Simulation summary

Ga₂PtLaSi [I4mm, No. 107]; r2SCAN; bulk elastic modulus 102 GPa
MnNbSi [Pnma, No. 62]; r2SCAN; bulk elastic modulus 185 GPa